First-principles data

- Sc2Au2SnGe (space group P-4m2): HSE06 (remark: doubtful: it includes the strain energy of another functional's geometry) ΔE_mix vs. F-43m ScAuSn and F-43m ScAuGe 15.30 meV atom⁻¹